DFT results

| Formula | Symmetry | Functional | Result |
|---|---|---|---|
| Hf4C2BiP | P-6m2 | r2SCAN | width of the photon-energy range with hyperbolic dispersion 0.00 eV; average imaginary part of the interband relative permittivity (800–2500 nm) 38 |
| Ca3Ag4Si2 | C2/m | r2SCAN | C46 3.0 GPa |